Simulation summary

When the reaction Zn(C2H5)(acac)* → Zn(acac)* + C2H5* on Cu(111) (acac: acetylacetonate) is calculated with optB88-vdW//rev-vdW-DF2 (remark: this method puts whole depositions too far uphill), the reaction energy with each species adsorbed separately is 0.15 eV.

When the reaction [C2H3O2]* + Ru(tmm)(CO)3 → [C2H3O2]Ru(tmm)(CO)2* + CO (Ru(tmm)(CO)3 = tricarbonyl(trimethylenemethane)ruthenium) at a full inhibitor layer of acetic acid (bound by AcOH + OH* → C2H3O2* + H2O; 0.7 per nm²) on methyl-functionalized amorphous SiO2 (model of SiOCH) with 2.8 Si-CH3/nm² and 1.4 OH/nm² (1.45 nm² cell) is calculated with optB88-vdW//r²SCAN+rVV10 (remark: not checked against measurements; one patch of a glass that a learned potential made; the slab may have a lower form), the ΔE, separated reactants → adsorbed products is 0.92 eV and the overall reaction energy, separated reactants to separated products is 1.15 eV.

When the reaction Ru(EtCp)* + O* → Ru* + cyclo[C(CH2CH3)(O)CHCHCHCH]* on Ru(10-15) is calculated with optB88-vdW//rev-vdW-DF2 (remark: this method puts whole depositions too far uphill), the reaction energy with each species adsorbed separately is 1.76 eV.

When the reaction F* + H* → HF(g) (recombinative desorption) at two neighbouring atoms of a step's edge (C-F and C-H) on stepped (0001) surface of 4H-SiC (bilayer step height), all other surface sites capped by H (2.62 nm² cell) is calculated with r²SCAN+rVV10 (remark: not checked against measurements; other bonds change too; the surface rearranged as it relaxed), the ΔE_rxn (separated products) is 2.57 eV.